Calculated properties

DFT-r2SCAN gives Al2La2BaGe2 (space group Imm2) an atomic volume of 28.0 Å^3/atom.
DFT-r2SCAN predicts that CrB-type GaLa has a calculated E_gap of 0.00 eV.
DFT-r2SCAN gives KP4N7(010) surface (space group Pmn21) a specific surface energy of 1.19 J/m².
RPBE gives Al2PdCa(010) surface (space group Cmcm) (remark: on (010), nearest to Al) an activation barrier Ea for dissociating gaseous N2 on the surface, calculated with the RPBE functional of 0.85 eV, a dissociation barrier of adsorbed N2 (RPBE) of 1.02 eV, an ETS for N2 dissociation in RPBE of 0.85 eV and an E_ads(dissociated N2, adjacent fragments, RPBE) of 0.30 eV.
DFT-PBE predicts that PtSrLi(10-10) surface (space group P63/mmc) has a specific surface energy of 0.64 J/m².
DFT-r2SCAN gives Na2GeS3 (space group C2/m) an atomic volume of 19.5 Å^3/atom.
DFT-PBEsol gives Sc5Sb3 (space group P4/nmm) (remark: the magnetic order is undecided) a maximum local magnetic moment of 0.20 μ_B, a saturation magnetisation μ_0M_s of 0.03 T, a Fermi-level spin polarization magnitude of 10 % and a ferromagnetic stabilization energy relative to the lowest competing magnetic order of 0.0 meV per magnetic atom.
DFT-PBE predicts that the (111) surface of potarite (PdHg) (space group P4/mmm) has a specific surface energy of 0.84 J/m².
DFT-r2SCAN predicts that SrO2 (space group Immm) has a magnetic moment per atom of 0.00 μ_B/atom.
DFT-PBEsol gives ⅓ F + ⅓ I + ⅓ OLi on Ge(111) at −2% strain (remark: counted from the hydrogen-terminated face) a Δ(surface stress) of -0.440 N/m.
DFT-PBE predicts that SrPt (space group Cmcm) has an E_form of -0.78 eV per atom.
DFT-PBE gives TaHf (space group Pm-3m) an atomic volume of 20.1 Å^3/atom.